{"compound": "beta-LiAl", "space_group": "Fd-3m", "system": "(110) top surface, current in that plane and perpendicular to [1-10], single crystal with fully diffuse surfaces", "method": "r2SCAN + a Boltzmann size-effect model", "remark": "not checked against measurements; its bulk resistivity comes from a calculation that missed its lab check", "square-wire resistivity at 295 K and 5 nm linewidth [μΩ-cm]": 127, "square-wire resistivity at 295 K and 10 nm linewidth [μΩ-cm]": 84.5, "square-wire resistivity at 295 K and 20 nm linewidth [μΩ-cm]": 61.9}
{"compound": "Ta", "space_group": "Im-3m", "system": "(111) single crystal, in-plane transport perpendicular to [10-1], fully diffuse surface scattering (p = 0)", "method": "r2SCAN + a Boltzmann size-effect model", "remark": "not checked against measurements", "square-wire resistivity at 295 K and 5 nm linewidth [μΩ-cm]": 22.1, "square-wire resistivity at 295 K and 10 nm linewidth [μΩ-cm]": 17.8, "square-wire resistivity at 295 K and 20 nm linewidth [μΩ-cm]": 15.8}
{"compound": "LuPd2Si2", "space_group": "I4/mmm", "system": "monocrystalline, zero surface specularity, mean over crystallographic orientations", "method": "PBEsol + a Boltzmann size-effect model", "remark": "not checked against measurements; its bulk resistivity comes from a calculation that missed its lab check", "square-wire resistivity at 295 K and 5 nm linewidth [μΩ-cm]": 42.9, "square-wire resistivity at 295 K and 10 nm linewidth [μΩ-cm]": 30.6, "square-wire resistivity at 295 K and 20 nm linewidth [μΩ-cm]": 24.3, "square-wire resistivity at 295 K and 50 nm linewidth [μΩ-cm]": 20.7}
{"compound": "Ga", "space_group": "Cmcm", "system": "(110) single crystal, in-plane transport perpendicular to [001], fully diffuse surface scattering (p = 0)", "method": "r2SCAN + a Boltzmann size-effect model", "remark": "not checked against measurements; the lattice has imaginary phonons at 295 K in one or more functionals", "square-wire resistivity at 295 K and 5 nm linewidth [μΩ-cm]": 30.3, "square-wire resistivity at 295 K and 10 nm linewidth [μΩ-cm]": 19.9, "square-wire resistivity at 295 K and 20 nm linewidth [μΩ-cm]": 14.8}
{"compound": "Ni2ZnGe", "space_group": "Fm-3m", "system": "J ∥ [110] on (001), single crystal, Fuchs-Sondheimer-type diffuse surfaces with p = 0", "method": "r2SCAN + a Boltzmann size-effect model", "remark": "not checked against measurements; its bulk resistivity comes from a calculation that missed its lab check", "square-wire resistivity at 295 K and 5 nm linewidth [μΩ-cm]": 30.0, "square-wire resistivity at 295 K and 10 nm linewidth [μΩ-cm]": 22.1, "square-wire resistivity at 295 K and 20 nm linewidth [μΩ-cm]": 18.0}
{"compound": "PtAg3", "space_group": "Pm-3m", "system": "J ∥ [10-1] on (111), single crystal, Fuchs-Sondheimer-type diffuse surfaces with p = 0", "method": "r2SCAN + a Boltzmann size-effect model", "remark": "not checked against measurements; its bulk resistivity comes from a calculation that missed its lab check", "square-wire resistivity at 295 K and 5 nm linewidth [μΩ-cm]": 23.1, "square-wire resistivity at 295 K and 10 nm linewidth [μΩ-cm]": 12.9, "square-wire resistivity at 295 K and 20 nm linewidth [μΩ-cm]": 7.77}
{"compound": "AuAl", "space_group": "P2_1/m", "system": "J ∥ [100] on (010), single crystal, Fuchs-Sondheimer-type diffuse surfaces with p = 0", "method": "r2SCAN + a Boltzmann size-effect model", "remark": "not checked against measurements; its bulk resistivity comes from a calculation that missed its lab check", "square-wire resistivity at 295 K and 5 nm linewidth [μΩ-cm]": 42.1, "square-wire resistivity at 295 K and 10 nm linewidth [μΩ-cm]": 30.9, "square-wire resistivity at 295 K and 20 nm linewidth [μΩ-cm]": 24.8}
{"compound": "SrNi2Ge", "space_group": "P6_3/mmc", "system": "(10-11) single crystal, in-plane transport perpendicular to [-12-10], fully diffuse surface scattering (p = 0)", "method": "r2SCAN + a Boltzmann size-effect model", "remark": "not checked against measurements; its bulk resistivity comes from a calculation that missed its lab check", "square-wire resistivity at 295 K and 5 nm linewidth [μΩ-cm]": 391, "square-wire resistivity at 295 K and 10 nm linewidth [μΩ-cm]": 229, "square-wire resistivity at 295 K and 20 nm linewidth [μΩ-cm]": 151}